Computed values

[r2SCAN+rVV10] bare Pd(111) slab, C atom (bonded to N and 2 C, and to Pd of the surface) of intact adsorbed aniline, coverage 0.95 per nm²: carbon–nitrogen bond length = 1.37 Å, min. C-C bond distance = 1.43 Å, largest bond length d(C–C) = 1.45 Å, length of the C-Pd bond to the substrate = 2.33 Å, perpendicular height above the outermost heavy atom of the adsorbate-free substrate = 2.2 Å
[r2SCAN+rVV10] hydroxylated α-Al2O3(0001), with 15.3 bridging OH per nm², C atom (in a molecule with no bond to the surface; bonded to N and 3 C; one of 2 alike) of intact adsorbed SiH2(NHtBu)2, coverage 0.73 per nm²: carbon–nitrogen bond length = 1.49 Å, interatomic distance between bonded C atoms = 1.53 Å, perpendicular height above the outermost heavy atom of the adsorbate-free substrate = 3.7 Å